First-principles data

According to HSE, Ti3Ir2CoAl3 (space group P-62m, No. 189) (remark: without LO-TO splitting) has a maximum zone-center phonon frequency (no LO-TO splitting) of 395 1/cm.